We ran DFT-HSE06 on Ge3 Si1 in I-42d, No. 122 and found that its calculated energy band gap is 1.1 eV. When a (110) slab of As1 C1 Zr3 in Cmcm, No. 63 (13.3 Å thick) is calculated with HISS, the calculated energy band gap is 0.0 eV. When a sheet of NbV3Te8 in R-3m (2 layers) is calculated with HSE06+D3(BJ), the calculated energy band gap is 0.0 eV. We ran HSE12s on Mo5 Nb2 Ta1 in I4/mmm, No. 139 and found that its calculated energy band gap is 0.0 eV. When Fe1 Hf6 Ni1 in Fmmm, No. 69 is calculated with DFT-r2SCAN, the calculated energy band gap is 0.0 eV. We ran HSE03 on a sheet of HfTaSe in P4/nmm (2 layers) and found that its calculated energy band gap is 0.0 eV. We ran TASK on Ag1 Ru1 Sc1 Y1 in P4mm, No. 99 and found that its calculated energy band gap is 0.0 eV. We ran HSEsol on a (001) slab of Ge6 Nb1 Ti2 in C222, No. 21 (6.7 Å thick) and found that its calculated energy band gap is 0.0 eV. We ran WC on the (100) surface of TaV5C4 in C2/m (12.3 Å film) and found that its calculated energy band gap is 0.0 eV. We ran HISS on a (001) slab of Au2 Zn4 Zr3 in C2/m, No. 12 (21.0 Å thick) and found that its calculated energy band gap is 0.0 eV. When Ag1 Ca2 Y1 in P4mm, No. 99 is calculated with DFT-PBEsol, the calculated energy band gap is 0.0 eV. We ran r2SCAN+rVV10+SOC on a (001) slab of Au1 Cu2 in I4_1/amd, No. 141 (11.5 Å thick) and found that its calculated energy band gap is 0.0 eV.